Computed values

| Compound | Space group | System | Method | Remark | Result |
|---|---|---|---|---|---|
| CdZn6O7 | C2 | - | MS-PBEl | doubtful: it includes the strain energy of another functional's geometry | E_f -1.24 eV per atom |
| NiPS | P21/c | - | HSE12s | - | DOS within ~0.4 eV of E_F 0.444 states/eV per atom |
| thortveitite-type Sc2Ge2O7 | - | - | LDA | - | theoretical largest E_g near the Fermi energy 4.383 eV; theoretical HOMO-LUMO gap 4.383 eV |
| Ba6Zn6Ge3Sn2Si | P-62m | - | PET-MAD-S 1.6 (machine-learned potential) | - | E_f -0.60 eV per atom |
| Na3SbCo2O6 | C2/m | (010) surface plane, 4.5 Å film | HSE06 | doubtful: it includes the strain energy of another functional's geometry | γ_surf 0.92 J/m^2 |
| MnCo2Al | Fm-3m | vanadium at the Mn position, 1 in 8 | PBEsol | - | DOS within ~0.4 eV of E_F 0.570 states/eV per atom; spin polarization near the Fermi level 72.78 %; M_tot per cell 30.01 Bohr magnetons; maximum site-projected spin moment 2.700 Bohr magnetons |
| cubic Laves phase NbCr2 | - | Pd at the Cr position, 1 in 16 | HSE06 | doubtful: it includes the strain energy of another functional's geometry | substitution energy E_sub -0.50 eV |
| Sc4O5 | I4/m | - | PBEsol | - | DOS within ~0.2 eV of E_F 0.303 states/eV per atom; Hill shear modulus 104.1 GPa; VRH-averaged elastic modulus E 259.6 GPa; C11 324.3 GPa; C12 82.74 GPa; C13 88.63 GPa |